Formula  Symmetry  Functional  Result
monoclinic Ti₃W  P2₁/m  r²SCAN  optical dielectric constant (real part, 633 nm) 0.50; optical dielectric constant (imaginary part, 633 nm) 20
PbCu6O2(SeO3)2Cl5  C2/m  r²SCAN+rVV10  net magnetic moment μ 0.00 μB/atom
orthorhombic AsSYb  Pnma  r²SCAN  DOS at EF 1.36 per eV per atom
tetragonal VW₈  I4/mmm  r²SCAN  calculated band-gap energy 0.00 eV
NiCr2S4  C2/m  r²SCAN  hole effective mass along the b axis 0.62 m0; m* of holes at 11° from the a-axis 2.3 m0; hole mass 11° off the ab-plane normal 3.8 m0
monoclinic O₁₁Ti₄Y₂  C2/c  r²SCAN  electron occupation of the 4d subshell per yttrium atom 1.1; VBM-referenced center of mass of the occupied Y 4d partial DOS -2.52 eV; electron occupation of the 3d subshell per titanium atom 2.0; VBM-referenced center of mass of the occupied Ti 3d partial DOS -2.80 eV; electron occupation of the 2p subshell per oxygen atom 4.9; VBM-referenced center of mass of the occupied O 2p partial DOS -1.96 eV
monoclinic C₄H₅N₃O₂  P2₁/c  r²SCAN+SOC  valence-band spin splitting Δv 0.00 meV; linear spin-splitting coefficient for holes 0.00 eV Å; spin-splitting energy ΔE (CB) 0.00 meV; spin-splitting coefficient αCB 0.00 eV Å
monoclinic BrLaMoO₄  Pc  r²SCAN  average Bader charge of La 2.23 e; average Bader charge of Mo 2.78 e; average Bader charge of O -1.08 e; average Bader charge of Br -0.71 e